Simulation summary

Within PET-MAD-S 1.6 (machine-learned potential), Ca2Y2CBi2 (space group P-6m2) is found to have a cell volume per atom of 30.2 Å³ per atom. CuPt-ordered In2PAs (space group R3m) was studied in PBEsol, where its cell volume per atom equals 26.8 Å³ per atom.